Computed values

crystal  space group  theory  average distance d_avg from V to the 6 nearest atoms [Å]
TiV3O8  P2/m  DFT (PBEsol)  1.916
Bi2VSbO8  P-1  DFT (PBE)  1.908